Computed values

We ran PBEsol on HSE06 geometries on the (P_Si–v_Si) defect complex in beta-silicon carbide (3C polytype, charge -1, spin 1, about Cs symmetry, nucleus: Si with 4 C at 1.82 to 1.91 Å, 1.82 Å from the atom with the most spin, mean of 2 alike) (remark: the isotropic part lacks core polarization) and found that its ²⁹Si isotropic hf coupling (A_xx + A_yy + A_zz)/3 is 9.96 MHz and its anisotropic part b of the silicon-29 hyperfine interaction (where A∥ = a + 2b) is 0.01 MHz.